Calculated properties

SevenNet-0 (machine-learned potential) gives FLa2O4Tl [C2/m, no. 12] a volume of 15.1 Å³/atom.

DFT (PBEsol) gives Co5TaTi4 [P4/mmm, no. 123] a volume of 12.8 Å³/atom.

r²SCAN+D3(BJ) gives K4SeSO6 [P3m1] a volume of 18.0 Å³/atom.

DFT-LDA gives BiPSb2Se4Te2 [Cm, no. 8] a volume of 27.1 Å³/atom.